Computed values

[r2SCAN meta-GGA] zinc succinate (ZnH4C4O4) [C2, no. 5] (remark: signs depend on the cell's orientation): second-order nonlinear coefficient d16 = 0.82 pm/V, second-order nonlinear coefficient d23 = -0.67 pm/V, second-order nonlinear coefficient d22 = -0.50 pm/V, second-order nonlinear coefficient d14 = 0.25 pm/V
[r2SCAN meta-GGA] MgCdTe2 [R3m, no. 160] (remark: signs depend on the cell's orientation): second-order nonlinear coefficient d33 = -29.0 pm/V, second-order nonlinear coefficient d22 = 26.9 pm/V, second-order nonlinear coefficient d31 = 16.3 pm/V